| crystal | case | functional | remark | H-H bond length in the molecule [Å] | largest displacement of an atom of the sheet [Å] | net spin moment [μB] | size of the largest atomic moment that opposes the main one (in its PAW sphere) [μB] | size of the largest atomic moment (in its PAW sphere) [μB] |
|---|---|---|---|---|---|---|---|---|
| one H2 molecule on free-standing monolayer h-BN with a single B vacancy | in its physisorption well | r2SCAN+rVV10 | the molecule can also react with the sheet | 0.745 | 0.16 | 1 | 0.54 | 0.61 |